cleavage of the B–O bond in the borosilicate glass model cluster B(OH)2-OSi(OH)3 by aqueous HF, 2 further explicit waters, etchant at 1 mol/L, associative path
functional: ωB97M-V/SMD//B3LYP-D4
remark: this method missed its lab check
gas-phase electronic part of the Gibbs energy barrier at 25 °C: -43.2 kJ/mol
continuum solvation part of the Gibbs energy barrier at 25 °C: 35.8 kJ/mol
zero-point part of the Gibbs energy barrier at 25 °C: 8.5 kJ/mol
thermal enthalpy part of the Gibbs energy barrier at 25 °C: -5.3 kJ/mol
entropic (-TΔS) part of the Gibbs energy barrier at 25 °C: 61.9 kJ/mol

aqueous cleavage of the Si-O bond of SiF3-OAl(OH)3⁻ (a cluster model of a silicate of Al) by acid hydrolysis with H3O⁺, 3 further explicit waters, etchant at 1 mol/L, associative path
functional: ωB97M-V/SMD//B3LYP-D4
remark: this method missed its lab check; the metal has fewer neighbors than in many solids, so may react far more easily than its film; the metal may hold too few waters; forms with a further bridge, which can be much lower, were left out
gas-phase electronic part of the Gibbs energy barrier at 25 °C: 64.1 kJ/mol
continuum solvation part of the Gibbs energy barrier at 25 °C: -21.2 kJ/mol
zero-point part of the Gibbs energy barrier at 25 °C: -4.1 kJ/mol
thermal enthalpy part of the Gibbs energy barrier at 25 °C: -2.8 kJ/mol
entropic (-TΔS) part of the Gibbs energy barrier at 25 °C: 7.4 kJ/mol

the aqueous oxidation of the Si-Si bond of SiF3-SiH2BH3⁻ (a cluster model of boron-doped silicon) by peracetic acid, 3 further explicit waters, etchant at 1 mol/L, multistep oxidation
functional: ωB97M-V/SMD//B3LYP-D4
remark: this method missed its lab check
gas-phase electronic part of the Gibbs energy barrier at 25 °C: 31.4 kJ/mol
continuum solvation part of the Gibbs energy barrier at 25 °C: -19.8 kJ/mol
zero-point part of the Gibbs energy barrier at 25 °C: 3.1 kJ/mol
thermal enthalpy part of the Gibbs energy barrier at 25 °C: -2.4 kJ/mol
entropic (-TΔS) part of the Gibbs energy barrier at 25 °C: 59.2 kJ/mol

water attack on the SiN_x model cluster SiF3-NHSi(OH)3 in the aqueous phase with rupture of the Si–N bond, 3 further explicit waters, in pure water, associative path
functional: ωB97M-V/SMD//B3LYP-D4
remark: this method missed its lab check; ωB97M-V's Si-N barriers are far below those from measured etch rates
gas-phase electronic part of the Gibbs energy barrier at 25 °C: -8.9 kJ/mol
continuum solvation part of the Gibbs energy barrier at 25 °C: -25.0 kJ/mol
zero-point part of the Gibbs energy barrier at 25 °C: 7.1 kJ/mol
thermal enthalpy part of the Gibbs energy barrier at 25 °C: 0.7 kJ/mol
entropic (-TΔS) part of the Gibbs energy barrier at 25 °C: 44.0 kJ/mol

the aqueous cleavage of the In-O bond of In(OH)2(H2O)-OIn(OH)2(H2O) (a cluster model of In2O3) by acetic acid, 3 further explicit waters, etchant at 1 mol/L, a path on which the metal first binds the new group
functional: ωB97M-V/SMD//B3LYP-D4
remark: this method missed its lab check; the metal has fewer neighbors than in many solids, so may react far more easily than its film; the metal may hold too few waters; ωB97M-V's barriers on metals are below measured ones; forms with a further bridge, which can be much lower, were left out
gas-phase electronic part of the Gibbs energy barrier at 25 °C: 7.0 kJ/mol
continuum solvation part of the Gibbs energy barrier at 25 °C: 15.0 kJ/mol
zero-point part of the Gibbs energy barrier at 25 °C: 11.9 kJ/mol
thermal enthalpy part of the Gibbs energy barrier at 25 °C: -4.5 kJ/mol
entropic (-TΔS) part of the Gibbs energy barrier at 25 °C: 8.4 kJ/mol

Ta–O bond cleavage in TaO(OH)2-OTaO(OH)2 (a cluster model of Ta2O5) by HF2⁻ in aqueous solution, no further explicit waters, etchant at 1 mol/L, a path on which the metal first binds the new group
functional: ωB97M-V/SMD//B3LYP-D4
remark: this method missed its lab check; rough, as its top isn't a saddle; the metal has fewer neighbors than in many solids, so may react far more easily than its film; the metal may hold too few waters; with so few waters the barrier may be far off; ωB97M-V's barriers on metals are below measured ones; forms with a further bridge, which can be much lower, were left out
gas-phase electronic part of the Gibbs energy barrier at 25 °C: 39.5 kJ/mol
continuum solvation part of the Gibbs energy barrier at 25 °C: 19.1 kJ/mol
zero-point part of the Gibbs energy barrier at 25 °C: -5.8 kJ/mol
thermal enthalpy part of the Gibbs energy barrier at 25 °C: -1.1 kJ/mol
entropic (-TΔS) part of the Gibbs energy barrier at 25 °C: 0.1 kJ/mol

HF attack on a TaO(OH)2-OTaO(OH)2 cluster representing Ta2O5 with Ta–O bond rupture in aqueous medium, 4 further explicit waters, etchant at 1 mol/L, a path on which the metal first binds the new group
functional: ωB97M-V/SMD//B3LYP-D4
remark: this method missed its lab check; the vibrations don't confirm a saddle; the metal has fewer neighbors than in many solids, so may react far more easily than its film; the metal may hold too few waters; ωB97M-V's barriers on metals are below measured ones; forms with a further bridge, which can be much lower, were left out
gas-phase electronic part of the Gibbs energy barrier at 25 °C: 136.5 kJ/mol
continuum solvation part of the Gibbs energy barrier at 25 °C: -71.8 kJ/mol
zero-point part of the Gibbs energy barrier at 25 °C: 0.9 kJ/mol
thermal enthalpy part of the Gibbs energy barrier at 25 °C: -1.9 kJ/mol
entropic (-TΔS) part of the Gibbs energy barrier at 25 °C: 2.6 kJ/mol

silicon–oxygen bond rupture in a cluster model of P2O5–SiO2 glass, SiF3-OPO(OH)2, on reaction with H3PO4 in aqueous media, 3 further explicit waters, etchant at 1 mol/L, associative path
functional: ωB97M-V/SMD//B3LYP-D4
remark: this method missed its lab check
gas-phase electronic part of the Gibbs energy barrier at 25 °C: -39.5 kJ/mol
continuum solvation part of the Gibbs energy barrier at 25 °C: 91.1 kJ/mol
zero-point part of the Gibbs energy barrier at 25 °C: -3.9 kJ/mol
thermal enthalpy part of the Gibbs energy barrier at 25 °C: -0.8 kJ/mol
entropic (-TΔS) part of the Gibbs energy barrier at 25 °C: -0.4 kJ/mol

the aqueous cleavage of the Si-N bond of Si(OH)3-NHSiH3 (a cluster model of silicon nitride) by OH⁻, 4 further explicit waters, etchant at 1 mol/L, associative path
functional: ωB97M-V/SMD//B3LYP-D4
remark: this method missed its lab check; ωB97M-V's Si-N barriers are far below those from measured etch rates
gas-phase electronic part of the Gibbs energy barrier at 25 °C: 37.3 kJ/mol
continuum solvation part of the Gibbs energy barrier at 25 °C: 13.9 kJ/mol
zero-point part of the Gibbs energy barrier at 25 °C: -0.7 kJ/mol
thermal enthalpy part of the Gibbs energy barrier at 25 °C: -7.8 kJ/mol
entropic (-TΔS) part of the Gibbs energy barrier at 25 °C: 18.8 kJ/mol

aqueous cleavage of the Si-O bond of Si(CH3)2-O in the ring Si(CH3)2O(SiH2O) (a cluster model of a low-k organosilicate) by OH⁻, 3 further explicit waters, etchant at 1 mol/L, direct path with no adduct
functional: ωB97M-V/SMD//B3LYP-D4
remark: this method missed its lab check
gas-phase electronic part of the Gibbs energy barrier at 25 °C: -50.0 kJ/mol
continuum solvation part of the Gibbs energy barrier at 25 °C: 27.3 kJ/mol
zero-point part of the Gibbs energy barrier at 25 °C: 7.7 kJ/mol
thermal enthalpy part of the Gibbs energy barrier at 25 °C: 0.1 kJ/mol
entropic (-TΔS) part of the Gibbs energy barrier at 25 °C: 51.8 kJ/mol

the aqueous cleavage of the Si-O bond of Si-OH at a corner of the cube Si8O12, whose other corners bear H (a cluster model of SiO2) by acid hydrolysis with H3O⁺, 3 further explicit waters, etchant at 1 mol/L, associative path
functional: ωB97M-V/SMD//B3LYP-D4
remark: this method missed its lab check; probably too high, as the hydronium must stay beside the bond
gas-phase electronic part of the Gibbs energy barrier at 25 °C: 4.5 kJ/mol
continuum solvation part of the Gibbs energy barrier at 25 °C: 23.4 kJ/mol
zero-point part of the Gibbs energy barrier at 25 °C: 6.2 kJ/mol
thermal enthalpy part of the Gibbs energy barrier at 25 °C: -1.2 kJ/mol
entropic (-TΔS) part of the Gibbs energy barrier at 25 °C: 58.9 kJ/mol

Mo–O bond cleavage in MoO2(OH)-OMoO2OH (a cluster model of MoO3) by OH⁻ in aqueous solution, 2 further explicit waters, etchant at 1 mol/L, hydrolysis
functional: ωB97M-V/SMD//B3LYP-D4
remark: this method missed its lab check; the metal has fewer neighbors than in many solids, so may react far more easily than its film; the metal may hold too few waters; ωB97M-V's barriers on metals are below measured ones; forms with a further bridge, which can be much lower, were left out
gas-phase electronic part of the Gibbs energy barrier at 25 °C: 33.3 kJ/mol
continuum solvation part of the Gibbs energy barrier at 25 °C: 2.6 kJ/mol
zero-point part of the Gibbs energy barrier at 25 °C: -8.8 kJ/mol
thermal enthalpy part of the Gibbs energy barrier at 25 °C: 1.1 kJ/mol
entropic (-TΔS) part of the Gibbs energy barrier at 25 °C: -2.5 kJ/mol

aqueous cleavage of the Si-C bond of SiH-CH2 at a corner of the cage Si4(CH2)6, whose other corners bear H (a cluster model of SiC) by acid hydrolysis with H3O⁺, 3 further explicit waters, etchant at 1 mol/L, dissociative path
functional: ωB97M-V/SMD//B3LYP-D4
remark: this method missed its lab check; probably too high, as the hydronium must stay beside the bond
gas-phase electronic part of the Gibbs energy barrier at 25 °C: 98.9 kJ/mol
continuum solvation part of the Gibbs energy barrier at 25 °C: 14.9 kJ/mol
zero-point part of the Gibbs energy barrier at 25 °C: 5.2 kJ/mol
thermal enthalpy part of the Gibbs energy barrier at 25 °C: 3.8 kJ/mol
entropic (-TΔS) part of the Gibbs energy barrier at 25 °C: 46.1 kJ/mol

silicon-germanium bond oxidation by an aqueous etchant of H2O2 plus NH3 in the Si(GeH3)2(OH)-GeH3 cluster used to model SiGe, 3 further explicit waters, etchant at 1 mol/L, its parts already together, multistep oxidation
functional: ωB97M-V/SMD//B3LYP-D4
remark: this method missed its lab check; ωB97M-V's barriers for Ge and SiGe are far above those from measured etch rates
gas-phase electronic part of the Gibbs energy barrier at 25 °C: 42.7 kJ/mol
continuum solvation part of the Gibbs energy barrier at 25 °C: -49.1 kJ/mol
zero-point part of the Gibbs energy barrier at 25 °C: 13.1 kJ/mol
thermal enthalpy part of the Gibbs energy barrier at 25 °C: -3.2 kJ/mol
entropic (-TΔS) part of the Gibbs energy barrier at 25 °C: 65.2 kJ/mol

Si-C scission of Si(OH)3-CH2F by undissociated HF in water, modelling a low-k film before or after plasma exposure, 3 further explicit waters, etchant at 1 mol/L, associative path
functional: ωB97M-V/SMD//B3LYP-D4
remark: this method missed its lab check
gas-phase electronic part of the Gibbs energy barrier at 25 °C: 71.0 kJ/mol
continuum solvation part of the Gibbs energy barrier at 25 °C: 17.9 kJ/mol
zero-point part of the Gibbs energy barrier at 25 °C: 5.5 kJ/mol
thermal enthalpy part of the Gibbs energy barrier at 25 °C: -2.8 kJ/mol
entropic (-TΔS) part of the Gibbs energy barrier at 25 °C: 56.1 kJ/mol

the aqueous cleavage of the Si-C bond of Si(OH)2F-CH3 (a cluster model of a low-k organosilicate) by NH2O⁻, 3 further explicit waters, etchant at 1 mol/L, associative path
functional: ωB97M-V/SMD//B3LYP-D4
remark: this method missed its lab check; B3LYP-D4 and ωB97M-V disagree, so the saddle may be misplaced
gas-phase electronic part of the Gibbs energy barrier at 25 °C: 185.5 kJ/mol
continuum solvation part of the Gibbs energy barrier at 25 °C: -38.2 kJ/mol
zero-point part of the Gibbs energy barrier at 25 °C: -9.9 kJ/mol
thermal enthalpy part of the Gibbs energy barrier at 25 °C: -2.8 kJ/mol
entropic (-TΔS) part of the Gibbs energy barrier at 25 °C: 9.5 kJ/mol

Si-N cleavage by aqueous HF/H3PO4 in a Si(CH3)3-NHSiH3 cluster representing SiCN, 3 further explicit waters, etchant at 1 mol/L, its parts already together, direct path with no adduct
functional: ωB97M-V/SMD//B3LYP-D4
remark: this method missed its lab check; a lower path may exist; ωB97M-V's Si-N barriers are far below those from measured etch rates
gas-phase electronic part of the Gibbs energy barrier at 25 °C: 49.8 kJ/mol
continuum solvation part of the Gibbs energy barrier at 25 °C: -85.2 kJ/mol
zero-point part of the Gibbs energy barrier at 25 °C: 14.3 kJ/mol
thermal enthalpy part of the Gibbs energy barrier at 25 °C: -1.1 kJ/mol
entropic (-TΔS) part of the Gibbs energy barrier at 25 °C: 56.2 kJ/mol

Ge–O bond breaking by H3PO4(aq) in the oxide of SiGe modeled as a Ge(OH)3-OSiH3 cluster, 6 further explicit waters, etchant at 1 mol/L, associative path
functional: ωB97M-V/SMD//B3LYP-D4
remark: this method missed its lab check
gas-phase electronic part of the Gibbs energy barrier at 25 °C: -28.7 kJ/mol
continuum solvation part of the Gibbs energy barrier at 25 °C: -2.6 kJ/mol
zero-point part of the Gibbs energy barrier at 25 °C: 15.7 kJ/mol
thermal enthalpy part of the Gibbs energy barrier at 25 °C: -5.4 kJ/mol
entropic (-TΔS) part of the Gibbs energy barrier at 25 °C: 72.1 kJ/mol

HF attack on a SiF3-N(CH3)2 cluster representing SiCN with Si–N bond rupture in aqueous medium, 3 further explicit waters, etchant at 1 mol/L, associative path
functional: ωB97M-V/SMD//B3LYP-D4
remark: this method missed its lab check; rough, as its top isn't a saddle; ωB97M-V's Si-N barriers are far below those from measured etch rates
gas-phase electronic part of the Gibbs energy barrier at 25 °C: 49.5 kJ/mol
continuum solvation part of the Gibbs energy barrier at 25 °C: 29.4 kJ/mol
zero-point part of the Gibbs energy barrier at 25 °C: -10.7 kJ/mol
thermal enthalpy part of the Gibbs energy barrier at 25 °C: 2.0 kJ/mol
entropic (-TΔS) part of the Gibbs energy barrier at 25 °C: -7.3 kJ/mol

H3O⁺-mediated hydrolytic cleavage of the Si-O linkage in Si(CH2CH2CF3)(CH3)2-OSiH3, a cluster model for a silylated oxide or low-k dielectric film, in water, 3 further explicit waters, etchant at 1 mol/L, associative path
functional: ωB97M-V/SMD//B3LYP-D4
remark: this method missed its lab check; probably too high, as the hydronium must stay beside the bond
gas-phase electronic part of the Gibbs energy barrier at 25 °C: 4.6 kJ/mol
continuum solvation part of the Gibbs energy barrier at 25 °C: 26.5 kJ/mol
zero-point part of the Gibbs energy barrier at 25 °C: 8.5 kJ/mol
thermal enthalpy part of the Gibbs energy barrier at 25 °C: -1.1 kJ/mol
entropic (-TΔS) part of the Gibbs energy barrier at 25 °C: 59.2 kJ/mol

aqueous cleavage of the Si-Si bond of SiH2(NH2)-SiH3 (a cluster model of silicon-rich nitride) by F⁻, 3 further explicit waters, etchant at 1 mol/L, associative path
functional: ωB97M-V/SMD//B3LYP-D4
remark: this method missed its lab check
gas-phase electronic part of the Gibbs energy barrier at 25 °C: -39.3 kJ/mol
continuum solvation part of the Gibbs energy barrier at 25 °C: 32.9 kJ/mol
zero-point part of the Gibbs energy barrier at 25 °C: 14.9 kJ/mol
thermal enthalpy part of the Gibbs energy barrier at 25 °C: -5.3 kJ/mol
entropic (-TΔS) part of the Gibbs energy barrier at 25 °C: 63.6 kJ/mol

HF2⁻ attack on SiH(GeH3)(OH)–H (molecular model of SiGe) in water with rupture of the Si–H bond, 3 further explicit waters, etchant at 1 mol/L, associative path
functional: ωB97M-V/SMD//B3LYP-D4
remark: this method missed its lab check
gas-phase electronic part of the Gibbs energy barrier at 25 °C: -55.1 kJ/mol
continuum solvation part of the Gibbs energy barrier at 25 °C: 51.0 kJ/mol
zero-point part of the Gibbs energy barrier at 25 °C: 10.7 kJ/mol
thermal enthalpy part of the Gibbs energy barrier at 25 °C: -1.1 kJ/mol
entropic (-TΔS) part of the Gibbs energy barrier at 25 °C: 52.2 kJ/mol

the aqueous cleavage of the Ge-Ge bond of GeH2(GeH3)-GeH3 (a cluster model of germanium) by water, 6 further explicit waters, in pure water, direct path with no adduct
functional: ωB97M-V/SMD//B3LYP-D4
remark: this method missed its lab check; rough, as its top isn't a saddle; ωB97M-V's barriers for Ge and SiGe are far above those from measured etch rates
gas-phase electronic part of the Gibbs energy barrier at 25 °C: 214.4 kJ/mol
continuum solvation part of the Gibbs energy barrier at 25 °C: -100.8 kJ/mol
zero-point part of the Gibbs energy barrier at 25 °C: -0.9 kJ/mol
thermal enthalpy part of the Gibbs energy barrier at 25 °C: 0.2 kJ/mol
entropic (-TΔS) part of the Gibbs energy barrier at 25 °C: 47.5 kJ/mol

wet-etch reaction in which aqueous OH⁻ breaks the Si-Si bond of silicon modeled as a SiF3-SiH2SiH3 cluster, 3 further explicit waters, etchant at 1 mol/L, associative path
functional: ωB97M-V/SMD//B3LYP-D4
remark: this method missed its lab check
gas-phase electronic part of the Gibbs energy barrier at 25 °C: 28.6 kJ/mol
continuum solvation part of the Gibbs energy barrier at 25 °C: 39.8 kJ/mol
zero-point part of the Gibbs energy barrier at 25 °C: -7.4 kJ/mol
thermal enthalpy part of the Gibbs energy barrier at 25 °C: -0.6 kJ/mol
entropic (-TΔS) part of the Gibbs energy barrier at 25 °C: 1.2 kJ/mol

hydrolytic cleavage of the Si-O linkage of Si(CH2SiH3)(OH)2-OSiH3 by water, assisted by H3PO4(aq) (cluster model, low-k film or silane monolayer), 3 further explicit waters, etchant at 1 mol/L, associative path
functional: ωB97M-V/SMD//B3LYP-D4
remark: this method missed its lab check
gas-phase electronic part of the Gibbs energy barrier at 25 °C: 8.5 kJ/mol
continuum solvation part of the Gibbs energy barrier at 25 °C: 13.2 kJ/mol
zero-point part of the Gibbs energy barrier at 25 °C: 12.5 kJ/mol
thermal enthalpy part of the Gibbs energy barrier at 25 °C: -2.6 kJ/mol
entropic (-TΔS) part of the Gibbs energy barrier at 25 °C: 63.5 kJ/mol

aqueous cleavage of the Si-O bond of the silicon oxynitride cluster model Si(NH2)2(OH)-OSiH3 by HF with HCl, 3 further explicit waters, etchant at 1 mol/L, its parts already together, associative path
functional: ωB97M-V/SMD//B3LYP-D4
remark: this method missed its lab check; probably overstates the barrier, as another protonated group would leave first; another path, with a much lower barrier, may be taken instead
gas-phase electronic part of the Gibbs energy barrier at 25 °C: 42.2 kJ/mol
continuum solvation part of the Gibbs energy barrier at 25 °C: -10.9 kJ/mol
zero-point part of the Gibbs energy barrier at 25 °C: -3.1 kJ/mol
thermal enthalpy part of the Gibbs energy barrier at 25 °C: -1.8 kJ/mol
entropic (-TΔS) part of the Gibbs energy barrier at 25 °C: 3.0 kJ/mol

aqueous HF attack on the Si-H bond of SiH2(SiH3)-H, a cluster model of silicon, in the presence of H3O⁺, 3 further explicit waters, etchant at 1 mol/L, its parts already together, direct path with no adduct
functional: ωB97M-V/SMD//B3LYP-D4
remark: this method missed its lab check
gas-phase electronic part of the Gibbs energy barrier at 25 °C: 59.1 kJ/mol
continuum solvation part of the Gibbs energy barrier at 25 °C: -13.3 kJ/mol
zero-point part of the Gibbs energy barrier at 25 °C: 4.5 kJ/mol
thermal enthalpy part of the Gibbs energy barrier at 25 °C: -0.2 kJ/mol
entropic (-TΔS) part of the Gibbs energy barrier at 25 °C: 49.1 kJ/mol

wet-etch step in which aqueous F⁻ breaks the Hf-O bond of the HfO2 cluster model Hf(OH)F2-OHf(OH)3, 3 further explicit waters, etchant at 1 mol/L, a path on which the metal first binds the new group
functional: ωB97M-V/SMD//B3LYP-D4
remark: this method missed its lab check; the metal has fewer neighbors than in many solids, so may react far more easily than its film; the metal may hold too few waters; ωB97M-V's barriers on metals are below measured ones; forms with a further bridge, which can be much lower, were left out
gas-phase electronic part of the Gibbs energy barrier at 25 °C: 60.6 kJ/mol
continuum solvation part of the Gibbs energy barrier at 25 °C: 6.6 kJ/mol
zero-point part of the Gibbs energy barrier at 25 °C: 2.6 kJ/mol
thermal enthalpy part of the Gibbs energy barrier at 25 °C: -2.0 kJ/mol
entropic (-TΔS) part of the Gibbs energy barrier at 25 °C: 4.0 kJ/mol

aqueous oxidation of the Si-Si bond of SiH2(NH2)-SiH3 (a cluster model of silicon-rich nitride) by peracetic acid, 3 further explicit waters, etchant at 1 mol/L, multistep oxidation
functional: ωB97M-V/SMD//B3LYP-D4
remark: this method missed its lab check; probably overstates the barrier, as another protonated group would leave first
gas-phase electronic part of the Gibbs energy barrier at 25 °C: 24.8 kJ/mol
continuum solvation part of the Gibbs energy barrier at 25 °C: 23.4 kJ/mol
zero-point part of the Gibbs energy barrier at 25 °C: -3.7 kJ/mol
thermal enthalpy part of the Gibbs energy barrier at 25 °C: -0.6 kJ/mol
entropic (-TΔS) part of the Gibbs energy barrier at 25 °C: 1.2 kJ/mol

wet-etch step in which liquid water breaks the Si-H bond of the silicon model cluster Si(SiH3)3-H, 1 further explicit water, in pure water, direct path with no adduct
functional: ωB97M-V/SMD//B3LYP-D4
remark: this method missed its lab check
gas-phase electronic part of the Gibbs energy barrier at 25 °C: 151.9 kJ/mol
continuum solvation part of the Gibbs energy barrier at 25 °C: -12.3 kJ/mol
zero-point part of the Gibbs energy barrier at 25 °C: -4.3 kJ/mol
thermal enthalpy part of the Gibbs energy barrier at 25 °C: -3.8 kJ/mol
entropic (-TΔS) part of the Gibbs energy barrier at 25 °C: 43.7 kJ/mol

aqueous cleavage of the Ge-Ge bond of Ge(OGeH3)2(GeH3)-GeH3 (a cluster model of germanium under its native oxide) by HF, 3 further explicit waters, etchant at 1 mol/L, associative path
functional: ωB97M-V/SMD//B3LYP-D4
remark: this method missed its lab check; rough, as its top isn't a saddle; ωB97M-V's barriers for Ge and SiGe are far above those from measured etch rates
gas-phase electronic part of the Gibbs energy barrier at 25 °C: 105.3 kJ/mol
continuum solvation part of the Gibbs energy barrier at 25 °C: -41.0 kJ/mol
zero-point part of the Gibbs energy barrier at 25 °C: 4.9 kJ/mol
thermal enthalpy part of the Gibbs energy barrier at 25 °C: -1.4 kJ/mol
entropic (-TΔS) part of the Gibbs energy barrier at 25 °C: 56.1 kJ/mol

etch reaction of GeH(GeH3)2-GeH3 with NH4⁺/HF2⁻ (germanium cluster model, Ge-Ge bond breaking, aqueous), 3 further explicit waters, etchant at 1 mol/L, its parts already together, direct path with no adduct
functional: ωB97M-V/SMD//B3LYP-D4
remark: this method missed its lab check; rough, as its top isn't a saddle; ωB97M-V's barriers for Ge and SiGe are far above those from measured etch rates
gas-phase electronic part of the Gibbs energy barrier at 25 °C: 176.7 kJ/mol
continuum solvation part of the Gibbs energy barrier at 25 °C: -65.4 kJ/mol
zero-point part of the Gibbs energy barrier at 25 °C: -2.5 kJ/mol
thermal enthalpy part of the Gibbs energy barrier at 25 °C: 3.5 kJ/mol
entropic (-TΔS) part of the Gibbs energy barrier at 25 °C: 44.3 kJ/mol